First-principles data

the gas-phase dissociative ionization e⁻ + BMe2(NEtMe) → BMe2 + NEtMe⁺ (rearranged) + 2 e⁻ was studied in ωB97M-V//ωB97X-D3(BJ) (remark: not checked against measurements), where its thermodynamic threshold energy at 0 K equals 10.48 eV.

the appearance of O⁺ from gaseous OsO3F under electron impact (co-products: OsO2F + 2 e⁻) was studied in r²SCAN-D4//ωB97X-D3(BJ) (remark: not checked against measurements), where its thermodynamic threshold energy at 0 K equals 18.01 eV.